Computed values

Crystal & Symmetry & Functional & Remark & Enthalpy of formation [eV/atom] \\
\hline
CoIrMoW & Pmmm & RPA@r2SCAN & - & -0.09 \\
GaAlB2Sb4 & Amm2 & vdW-DF2 & - & 0.26 \\
Ba₃P₂O₂S₆ & P-3m1 & r2SCAN+rVV10 & - & -1.95 \\
Al₃GaInScP₆ & P3 & GGA-PBEsol & - & -0.51 \\
TiRuGa & P-62m & MS0 & - & -0.67 \\
SnScSbTe₄ & R3m & optB88-vdW & doubtful: it includes the strain energy of another functional's geometry & -0.58 \\
HgZnSn2Sb4 & I-4 & mBEEF & doubtful: it includes the strain energy of another functional's geometry & -0.06 \\
AlB₃Sb₃As & Pm & optB88-vdW & - & 0.32 \\
Ga₂CuAuO₄ & P-6m2 & mBEEF & doubtful: the cell isn't fully relaxed & -1.42 \\
Pd4Zn2InSn & P4/mmm & GGA-PBEsol & - & -0.52 \\
ordered Si₀.₂₅Ge₀.₇₅ & Cmcm & r²SCAN & - & 0.01 \\
LaCuGa2Al4 & P4/mmm & PET-MAD-S 1.6 (machine-learned potential) & - & -0.44 \\
Sn₄Cu₂Pd & R-3m & BEEF-vdW & - & -0.11 \\
Ag₃K₂CsC₆ & C2/m & r²SCAN & - & 0.28 \\
AlZrSc₂C & P4/mmm & MACE-MPA-0 (machine-learned potential) & - & -0.59 \\
WNbS₂Te₂ & P3m1 & HSE & doubtful: it includes the strain energy of another functional's geometry & -0.61 \\